First-principles data

PBE run on AlInNSb (R3m), neutral nitrogen vacancy defect, 28-atom cell, from the pure elements finished: energy of formation = 0.00 eV
PBEsol run on SiGe (C2/c), neutral antisite germanium on the silicon sublattice, 32-atom cell, Ge-rich finished: energy of formation = 0.27 eV
r2SCAN run on PdPt3Si4 (Pm), neutral palladium vacancy defect, 32-atom cell, from the pure elements finished: energy of formation = 1.67 eV
PBE run on SnGeO4 (Pnc2), neutral oxygen vacancy defect (next to 2 Ge and 1 Sn), 24-atom cell, from the pure elements finished: energy of formation = 3.73 eV
PBEsol run on ZnCdS2 (P3m1), neutral lithium in an interstitial position, 36-atom cell, from the pure elements (remark: doubtful) finished: energy of formation = 0.15 eV
r2SCAN run on open-framework Si (Si24) (Cmcm), neutral Si vacancy (site 2 of 3), 60-atom cell, from the pure elements (remark: doubtful: it includes the strain energy of another functional's geometry) finished: energy of formation = 4.18 eV
PBEsol run on Cd5S2SeTe2 (Cm), neutral sulfur vacancy defect (site 2 of 2), 30-atom cell, from the pure elements finished: energy of formation = 2.75 eV
PET-OMat-S (machine-learned potential) run on SnSi7 (P-43m), neutral Sn vacancy, 32-atom cell, Si-rich finished: energy of formation = 3.79 eV